{"formula": "monoclinic Sc2TaNbO8", "sg": "#5", "xc": "r2SCAN+D3(BJ)-ATM", "remark": "doubtful: it includes the strain energy of another functional's geometry", "energy of mixing from ScTaO4 and ScNbO4 in the C2/c structure [meV/atom]": 0.397}